Computed values

[r2SCAN+U] AgIrEuH6 [No. 216]: magnetic Curie temperature = 5.1 K, magnetic ordering temperature in the mean-field approximation = 6.3 K, Curie–Weiss temperature = 6.3 K, bandwidth of the spin-wave dispersion = 0.62 meV, spin-wave exchange stiffness D = 2.2 meV Å², exchange stiffness = 0.06 pJ/m
[r2SCAN] AlCrV6 [No. 200]: magnetic Curie temperature = 573 K
[r2SCAN] Ir2TiBa3O9 [No. 194]: magnetic Curie temperature = 124 K, spin-wave exchange stiffness D = 199 meV Å², exchange stiffness = 0.79 pJ/m